DFT results

| formula | case | method | remark | 298 K enthalpy referenced to the isolated reactants [kJ mol⁻¹] |
|---|---|---|---|---|
| reactant complex of the gas-phase oxidative addition MoHCp(CO)2 + SiH2Cl2 → MoH2(SiHCl2)Cp(CO)2 | singlet state | PBE0-D3(BJ)//ωB97X-D3(BJ) | not checked against measurements | -81.1 |
| the product complex of the gas-phase ligand exchange Mo(CH3)3F3 + Al(CH3)3 → Mo(CH3)4F2 + Al(CH3)2F | singlet | r²SCAN-D4//ωB97X-D3(BJ) | not checked against measurements | -177.8 |
| reactant complex of the gas-phase silylation Co(tmeda)Cl2 + SiHCl3 → Co(SiCl3)(tmeda)Cl + HCl | quartet; tmeda: tetramethylethylenediamine | PBE0-D3(BJ)//ωB97X-D3(BJ) | not checked against measurements | -22.2 |
| reactant complex of the gas-phase abstraction Ir(Me-amd)(CO)2 + Cl → Ir(CH3NC(CH3)NCH2)(CO)2 + HCl | doublet; Me-amd: N,N'-dimethylacetamidinate | r²SCAN-D4//ωB97X-D3(BJ) | not checked against measurements | -192.4 |
| the product complex of the gas-phase abstraction WBr5 + GeH3 → WBr4 + GeH3Br | triplet | PBE0-D3(BJ)//ωB97X-D3(BJ) | not checked against measurements; strong spin-orbit coupling is left out | -194.0 |
| reactant complex of the gas-phase reaction MoH2Cp2 + SiH(OSiH3)3 → MoH(Si(OSiH3)3)Cp2 + H2 | singlet; second reactant: a molecular model of a hydride; surface modeled: silica | ωB97M-V//ωB97X-D3(BJ) | not checked against measurements | -31.8 |
| post-reaction complex for the gas-phase ligand metathesis ScBr3 + In(CH3)3 → Sc(CH3)Br2 + In(CH3)2Br | singlet state | r²SCAN-D4//ωB97X-D3(BJ) | not checked against measurements | -133.0 |
| reactant complex of the gas-phase protolysis Hf(N(CH3)2)3Cp + N2H4 → Hf(N(CH3)2)2(NH2NH)Cp + HN(CH3)2 | singlet state | PBE0-D3(BJ)//ωB97X-D3(BJ) | not checked against measurements | -35.7 |
| HfCl4·CH3C(O)OH adduct preceding gas-phase protolysis to Hf(CH3C(O)O)Cl3 and HCl | singlet state | PBE0-D3(BJ)//ωB97X-D3(BJ) | not checked against measurements | -87.1 |
| product complex of the gas-phase abstraction Ir(acac)(CO)2 + O → Ir(CH3C(O)CHC(CH2)O)(CO)2 + OH | triplet; acac: acetylacetonate | ωB97M-V//ωB97X-D3(BJ) | not checked against measurements | -139.6 |
| AlH(CH3)2·(CH3)3CNH2 adduct preceding gas-phase protolysis to Al((CH3)3CNH)(CH3)2 and H2 | singlet state | r²SCAN-D4//ωB97X-D3(BJ) | not checked against measurements | -119.0 |
| pre-reactive complex of the abstraction GeH4 + O → GeH3 + OH in the gas phase | triplet state | r²SCAN-D4//ωB97X-D3(BJ) | not checked against measurements | -4.1 |
| reactant complex (RC) of the protolysis Sn(NH2)Cl(g) + NH3(g) → Sn(NH2)2(g) + HCl(g) | singlet state | PW6B95-D3(BJ)//ωB97X-D3(BJ) | not checked against measurements | -57.3 |
| the reactant complex of the gas-phase silylation CuI + Si2Cl6 → Cu(SiCl3) + SiCl3I | singlet | PW6B95-D3(BJ)//ωB97X-D3(BJ) | not checked against measurements | -71.4 |
| reactant complex (RC) of the oxidative addition CoH(PF3)3(g) + CH3CH2I(g) → CoH(C2H5)I(PF3)3(g) | singlet state | PBE0-D3(BJ)//ωB97X-D3(BJ) | not checked against measurements | -109.1 |
| encounter complex for gas-phase conversion of WOF4 and Al(CH3)2Cl into WOClF3 and Al(CH3)2F by ligand exchange | singlet state | PW6B95-D3(BJ)//ωB97X-D3(BJ) (ωB97X-V for some structures) | not checked against measurements | -74.8 |
| reactant complex of the gas-phase abstraction Ni(tmeda)Cl2 + Cl → Ni(CH3N(CH2)CH2CH2N(CH3)CH3)Cl2 + HCl | doublet; tmeda: tetramethylethylenediamine | ωB97M-V//ωB97X-D3(BJ) | not checked against measurements; spin-contaminated | -76.7 |
| reactant complex of the gas-phase oxidative addition Rh(C2H4)2(acac) + HF → RhH(C2H4)2(acac)F | singlet; acac: acetylacetonate | PW6B95-D3(BJ)//ωB97X-D3(BJ) | not checked against measurements | -39.8 |
| the reactant complex of the gas-phase protolysis Ir(MeCp)(chd) + HBr → Ir(chd)Br + MeCpH | singlet; MeCpH: 1-methylcyclopentadiene, chd: 1,3-cyclohexadiene | r²SCAN-D4//ωB97X-D3(BJ) | not checked against measurements | -29.9 |
| gas-phase intermediate on the protolysis route from Ta(OH)3Br2 + H2O to Ta(OH)4Br + HBr | total spin 0, its only reacting bonds being the reactant-side H-O and the product-side Ta-O | r²SCAN-D4//ωB97X-D3(BJ) | not checked against measurements | -22.1 |
| pre-addition complex of WOF4 with HCOOH en route to W(HCOO)(OH)F4 in the gas phase | singlet state | PW6B95-D3(BJ)//ωB97X-D3(BJ) | not checked against measurements | -50.8 |
| an intermediate of the gas-phase protolysis Pt(MeCp)(CH3)3 + HBr → Pt(MeCp)(CH3)2Br + CH4 | singlet, whose only reacting bonds are the old Pt-C and the new H-C | PW6B95-D3(BJ)//ωB97X-D3(BJ) | not checked against measurements | 78.4 |
| the reactant complex of the gas-phase oxidative addition CuCp + CH3OH → CuH(CH3O)Cp | singlet | PW6B95-D3(BJ)//ωB97X-D3(BJ) | not checked against measurements | -80.3 |
| the reactant complex of the gas-phase insertion MoI4 + SiF2 → Mo(SiF2I)I3 | triplet | r²SCAN-D4//ωB97X-D3(BJ) | not checked against measurements | -16.3 |
| intermediate of the gas-phase ligand exchange Hf(N(CH3)2)3Cp + AlCl3 → Hf(N(CH3)2)2CpCl + Al(N(CH3)2)Cl2 | multiplicity 1, old and new bonds coexisting, off-pathway | PBE0-D3(BJ)//ωB97X-D3(BJ) | not checked against measurements | -189.6 |
| the product complex of the gas-phase protolysis Ni(CH2CHCH2)Cp + HN(CH3)2 → Ni(N(CH3)2)Cp + CH3CHCH2 | singlet | PW6B95-D3(BJ)//ωB97X-D3(BJ) | not checked against measurements | 21.4 |
| TaI5·CH3CH(CH3)OH adduct preceding gas-phase protolysis to Ta(CH3CH(CH3)O)I4 and HI | singlet state | r²SCAN-D4//ωB97X-D3(BJ) | not checked against measurements | -77.8 |
| post-reaction complex for the gas-phase ligand metathesis PtF6 + SiH2Cl2 → PtHF5 + SiHCl2F | triplet state | ωB97M-V//ωB97X-D3(BJ) | not checked against measurements; strong spin-orbit coupling is left out | -267.6 |
| intermediate in the gas-phase ligand metathesis ScBr3 + In(CH3)3 → Sc(CH3)Br2 + In(CH3)2Br | singlet state, after bond formation but before bond cleavage | ωB97M-V//ωB97X-D3(BJ) | not checked against measurements | -132.7 |
| intermediate of the gas-phase ligand exchange Hf(N(CH3)2)4 + AlH(CH3)2 → HfH(N(CH3)2)3 + Al(N(CH3)2)(CH3)2 | singlet state, after bond formation but before bond cleavage | ωB97M-V//ωB97X-D3(BJ) | not checked against measurements | -159.9 |
| encounter complex for gas-phase conversion of TiH3F and BH3 into TiH4 and BH2F by ligand exchange | singlet state | r²SCAN-D4//ωB97X-D3(BJ) | not checked against measurements | -248.6 |
| an intermediate of the gas-phase ligand exchange Nb(N(CH3)2)5 + AlH(CH3)2 → NbH(N(CH3)2)4 + Al(N(CH3)2)(CH3)2 | singlet, with both the old and the new bonds | PW6B95-D3(BJ)//ωB97X-D3(BJ) | not checked against measurements | -149.3 |